DFT results

Ni₂As [Fm3̄m] by AM05 → near-Fermi-level density of states (DOS, window half-width ≈ 0.2 eV) 0.866 states/eV per atom, average band velocity magnitude at EF 4.348 10⁵ m/s, Voigt–Reuss–Hill shear modulus 24.35 GPa, Young's modulus E in the Hill approximation 69.77 GPa, single-crystal elastic constant C11 179.2 GPa, single-crystal elastic constant C12 169.9 GPa
MgZrRuRh [P4mm] by TM → near-Fermi-level density of states (DOS, window half-width ≈ 0.2 eV) 0.425 states/eV per atom, average band velocity magnitude at EF 5.367 10⁵ m/s
Mo₅Al [Cmmm] by DFT (PBEsol) → near-Fermi-level density of states (DOS, window half-width ≈ 0.2 eV) 0.940 states/eV per atom, Voigt–Reuss–Hill shear modulus 84.68 GPa, Young's modulus E in the Hill approximation 227.7 GPa, polarization-averaged intraband plasma energy 5.127 eV, direction-averaged ρλ 7.942 10⁻¹⁶ Ω m², polycrystalline Poisson's ratio ν (Hill average) 0.344
HfRuFe4 [F-43m] by TM → near-Fermi-level density of states (DOS, window half-width ≈ 0.2 eV) 0.950 states/eV per atom, spin polarization ratio near the Fermi energy -11.79 %, maximum spin magnetic moment on a single atom 2.099 μ_B